Calculated properties

Ta(NtBu)(NEt2)3 adsorbed on fluorinated rutile TiO2(110), with 5.2 terminal F and 5.2 bridging F per nm² (coverage 0.65 per nm², intact) was studied in r2SCAN+rVV10 (remark: the gap nearly closes, so it's sensitive to the cell and method; the surface is metastable, as it has a lower form), where its shortest Ta(adsorbate)-F(surface) bond length equals 2.70 Å, its largest Δr(Ta–N) upon adsorption equals 0.123 Å and its largest Δr(C–N) upon adsorption equals -0.015 Å.